First-principles data

CaZnAsI (space group #166), +3.6% shear strain between [1-100] and [0001] | rev-vdW-DF2 | electron band mass: 0.12 m0
TiSi (titanium monosilicide) (space group #123), on the lattice of TiAl | SCAN | mean Fermi speed: 4.621 10⁵ m/s
Mg2V2O7 (space group P-1) | r²SCAN | enthalpy of formation: -2.81 eV atom⁻¹; vs experiment: formation enthalpy = -2835.9 kJ/mol (triclinic, 298 K)
PdNiGe2 (space group #11) | HISS | computed band gap E_g: 0.00 eV
Ag2HfBr5I (space group #107) | HSE06 | computed direct gap E_g,dir: 2.891 eV | median ħω of optical transitions: 8.019 eV
Sc2MnVO6 (space group #146) | MACE-MPA-0 (machine-learned potential) (remark: without LO-TO splitting) | maximum zone-center phonon frequency (no LO-TO splitting): 593 1/cm
ScSb (scandium antimonide) (space group #194), started as NiAs type | SevenNet-0 (machine-learned potential) | Debye temperature derived from elastic moduli: 199.0 K
ReWCr10 (space group #2), +2% biaxial strain in the (001) plane | r²SCAN | V/N: 12.4 Å³/atom